DFT results

cubic Ni3Si (#221), P bound to the Ni vacancy, P with 11 Ni and 1 Si neighbors, one Si leaving its site to form the antisite Si_Ni, incl. vacancy formation, μ_P from P2(g), μ_Ni from pure Ni
functional: r2SCAN
remark: not checked against measurements
solution energy (without zero-point energy): -0.56 eV
solution energy (with zero-point energy): -0.54 eV